Computed values

BaSrLa2Ni2O8 [Amm2]
functional: r²SCAN-L
remark: doubtful: it includes the strain energy of another functional's geometry
mixing enthalpy with respect to Cmcm SrLaNiO$_{4}$ and Cmcm BaLaNiO$_{4}$: 3.195 meV per atom